Simulation summary

With HSE06@PBE, we obtain for a freestanding sheet of Si2Ge2H a VBM depth below vacuum of 4.6 eV. With HSE06@PBE, we obtain for a freestanding sheet of SnGeS2Se2 (remark: doubtful) a VBM depth below vacuum of 6.3 eV. Calculations on Cd2HgSeTe2 (11-20) (space group P3m1, #156) (9.0 Å film) with DFT-PBEsol yield a VBM depth below vacuum of 5.3 eV. Calculations on a neutral vacancy on the sulfur sublattice (next to 2 Bi and 1 Sb) in a sheet of BiSb3S3Te3 (20-atom cell) with LAK (remark: doubtful) yield a VBM depth below vacuum of 5.0 eV. With PBEsol+D3, we obtain for a freestanding sheet of PbCdTe2 (lead cadmium telluride) (space group R3m, #160) (2 layers) (remark: doubtful) a VBM depth below vacuum of 5.0 eV. Calculations on anatase HfO2 (1 0 0) (4.0 Å film) with PBE0@PBE yield a VBM depth below vacuum of 8.7 eV. Calculations on zinc-blende AlP (1 1 0) (15.6 Å film) with HSE06@PBE yield a VBM depth below vacuum of 6.2 eV. With DFT-HSE06, we obtain for the (10-10) surface of CdS (space group P63mc) (10.9 Å film) a VBM depth below vacuum of 6.3 eV. In experiments on CdS (phase not stated), the ionisation energy is 7.26 eV (photothreshold). With optB86b-vdW, we obtain for SnGeSi (11-20) (space group P3m1, #156) (8.3 Å film, hydrogen-capped) a VBM depth below vacuum of 4.6 eV. Calculations on a sheet of NaBiAsBr (space group R3m) (1 layer) with PBE+D3(BJ) (remark: doubtful) yield a VBM depth below vacuum of 4.1 eV. Calculations on IrSbTe (1 0 0) (space group Pca21, #29) (6.4 Å film) with DFT-PBEsol yield a VBM depth below vacuum of 4.9 eV. With DFT (LDA), we obtain for a (0 1 0) slab of ScAlN2 (scandium aluminum nitride) (space group Pmmn, #59) (8.7 Å film) a VBM depth below vacuum of 4.3 eV. Calculations on the (010) surface of InGaAl2Sb4 (space group Cm) (6.6 Å film) with DFT (LDA) yield a VBM depth below vacuum of 5.0 eV. With DFT-PBE, we obtain for the (100) surface of In5P2As2Sb (space group I-4m2) (4.3 Å film) a VBM depth below vacuum of 4.6 eV. With DFT-HSE06, we obtain for Sb4Se3Te3 (1 1 0) (space group P-1, #2) (7.0 Å film) a VBM depth below vacuum of 5.3 eV. Calculations on wurtzite GaN (10-10) (11.0 Å film) with HSE06@PBE yield a VBM depth below vacuum of 6.5 eV. As measured, GaN (P63mc) has an ionisation energy of 7.5 eV (p-type; sum of electron affinity and band gap).